Simulation summary

| Formula | Symmetry | Method | Remark | Result |
|---|---|---|---|---|
| BaAgScS3 | P21/m | r2SCAN with spin–orbit coupling | The undoped crystal's own electrons and holes change the coefficient by 10 μV/K or more up to 10¹⁸ per cm³ at 900 K, and the second set's often at heavier doping and lower temperature too. Those values hang on the gap, and on giving electrons and holes the same relaxation time. r2SCAN usually makes a gap too narrow. HSE06 gives these bands a gap of 1.66 eV | S (undoped, τ ∝ 1/DOS, 600 K) -589 μV K⁻¹; S (undoped, τ ∝ 1/DOS, 900 K) -442 μV K⁻¹ |
| monoclinic AuSrTe<sub>3</sub>Y | P2<sub>1</sub>/m, monoclinic | r2SCAN with spin–orbit coupling | The undoped crystal's own electrons and holes change the coefficient by 10 μV/K or more up to 10¹⁸ per cm³ at 600 K and up to 10¹⁹ at 900 K, and the second set's often at heavier doping and lower temperature too. Those values hang on the gap, and on giving electrons and holes the same relaxation time. r2SCAN usually makes a gap too narrow. HSE06 gives these bands a gap of 0.79 eV | S (undoped, τ ∝ 1/DOS, 300 K) -43 μV K⁻¹; S (undoped, τ ∝ 1/DOS, 600 K) -112 μV K⁻¹; S (undoped, τ ∝ 1/DOS, 900 K) -127 μV K⁻¹ |
| As2NiTm2 | P63/mmc, No. 194 | r2SCAN with spin–orbit coupling | The undoped crystal's own electrons and holes change the coefficient by 10 μV/K or more up to 10²¹ per cm³ at 300 K, up to 10²¹ at 600 K and up to 10²¹ at 900 K, and the second set's often at heavier doping and lower temperature too. Those values, of which some even have their sign reversed, hang on the overlap, and on giving electrons and holes the same relaxation time. r2SCAN can close a real gap. In the DFT code and without spin-orbit coupling, HSE06 gives these bands no gap | S (undoped, τ ∝ 1/DOS, 300 K) 15 μV K⁻¹; S (undoped, τ ∝ 1/DOS, 600 K) 15 μV K⁻¹; S (undoped, τ ∝ 1/DOS, 900 K) 13 μV K⁻¹ |
| trigonal bismuth oxysulfide (Bi<sub>2</sub>O<sub>2</sub>S) | P-3m1, trigonal | HSE06 with spin–orbit coupling | - | S (undoped, τ ∝ 1/DOS, 900 K) -821 μV K⁻¹ |